DFT results

| compound | space group | method | result |
|---|---|---|---|
| tetragonal Lu2MoO5 | P4/m | DFT-r2SCAN | cell volume per atom 12.6 A^3/atom |
| Zr2IrSn | P-1 | DFT-r2SCAN | formation enthalpy -0.79 eV per atom |